With r²SCAN, we obtain for Mo2AlTlO8 (#164) a volume of 16 Å³ per atom. Calculations on ThPd3Se4 (#223) with r²SCAN yield a calculated band gap of 0.0 eV.